Computed values

monoclinic CaMnGe2O6 (C2/c); r2SCAN+U; average Ca vibrational frequency ωav: 205 cm-1; average Mn vibrational frequency ωav: 198 cm-1; average Ge vibrational frequency ωav: 294 cm-1; average O vibrational frequency ωav: 452 cm-1
Ga2GeO4 (Ama2); r2SCAN (remark: signs depend on the cell's orientation); r51^ion: 3.62 pm/V; r33^ion: 1.80 pm/V; r13^ion: 1.55 pm/V; r23^ion: 1.60 pm/V; r42^ion: 1.20 pm/V